{"compound": "Ba5Sb4", "space_group": "#64", "method": "diffusion Monte Carlo on cohesion (with LDA's fixed nodes)", "cohesive energy by diffusion Monte Carlo [eV per atom]": 3.45}
{"compound": "Cs2Mg3Te4", "space_group": "Ibam", "method": "diffusion Monte Carlo on cohesion (with LDA's fixed nodes)", "cohesive energy by diffusion Monte Carlo [eV per atom]": 3.02}
{"compound": "MgAl2GeN4", "space_group": "#121", "method": "diffusion Monte Carlo on cohesion (with LDA's fixed nodes)", "cohesive energy by diffusion Monte Carlo [eV per atom]": 5.15}
{"compound": "KH", "space_group": "Fm-3m", "method": "diffusion Monte Carlo on cohesion (with LDA's fixed nodes)", "cohesive energy by diffusion Monte Carlo [eV per atom]": 1.93, "measured": "cohesive energy = 88 kcal/mol"}
{"compound": "AlTeI", "space_group": "#14", "method": "diffusion Monte Carlo on cohesion (with LDA's fixed nodes)", "cohesive energy by diffusion Monte Carlo [eV per atom]": 3.16}
{"compound": "B1 KF", "method": "diffusion Monte Carlo on cohesion (with LDA's fixed nodes)", "cohesive energy by diffusion Monte Carlo [eV per atom]": 3.82, "measured": "cohesive energy = 3.81 eV per atom"}
{"compound": "CaSO4", "space_group": "Pnma", "method": "diffusion Monte Carlo on cohesion (with LDA's fixed nodes)", "cohesive energy by diffusion Monte Carlo [eV per atom]": 4.97, "measured": "CaSO4 (Cmcm): cohesive energy = 2887.8 kJ/mol (298 K, standard enthalpy of atomisation)"}
{"compound": "NaCaBr3", "space_group": "#148", "method": "diffusion Monte Carlo on cohesion (with LDA's fixed nodes)", "cohesive energy by diffusion Monte Carlo [eV per atom]": 3.59}
{"compound": "olivine-type Mg2SiSe4", "method": "diffusion Monte Carlo on cohesion (with LDA's fixed nodes)", "cohesive energy by diffusion Monte Carlo [eV per atom]": 3.71}
{"compound": "Mg7Al22O40", "space_group": "#8", "method": "diffusion Monte Carlo on cohesion (with LDA's fixed nodes)", "cohesive energy by diffusion Monte Carlo [eV per atom]": 6.11}
{"compound": "Sb2O3", "space_group": "Pccn", "method": "diffusion Monte Carlo on cohesion (with LDA's fixed nodes)", "cohesive energy by diffusion Monte Carlo [eV per atom]": 4.15, "measured": "Sb2O3 (phase not stated): cohesive energy = 4.0547 eV per atom (0 K)"}
{"compound": "PbO", "space_group": "#129", "method": "diffusion Monte Carlo on cohesion (with LDA's fixed nodes)", "cohesive energy by diffusion Monte Carlo [eV per atom]": 4.17, "measured": "cohesive energy = 3.4214 eV per atom (red, 0 K)"}